Calculated properties

Q: What does r²SCAN give for an O atom (bonded to 3 In and 1 Zn; to 4 In and 1 Zn without the defect; 3.03 Å from the defect) at an O vacancy holding one H (charge -1; as H on metal; the missing O was bonded to 1 In and 3 Zn; nearest metals In at 1.6 Å, In at 1.8 Å, Zn at 2.0 Å, Zn at 3.6 Å and In at 3.9 Å) in amorphous InGaZnO4 (cooled at 270 K/ps) (remark: such values missed their lab check; a learned potential made the glass; metals trap two of the electrons, and in HSE06 such forms are almost never as stable as charge +1; includes a lasting rearrangement of the glass)?
A: The C_Q(¹⁷O) is 3.95 MHz and the electric field gradient asymmetry parameter is 0.78.